| Compound | System | Functional | Remark | Reactant E$_{ad}$ (negative for exothermic adsorption) [eV] |
|---|---|---|---|---|
| hydroxylated monoclinic HfO2(-111), with 2.3 terminal OH and 2.3 bridging OH per nm² | reaction O-H* + AsCl3 → O-AsCl2* + HCl (first ligand exchange), 1.31 nm² cell | RPBE//r²SCAN+rVV10 | not checked against measurements; includes a rearrangement of the surface; the reference surface relaxed to a lower form; the surface rearranged as it relaxed | -0.15 |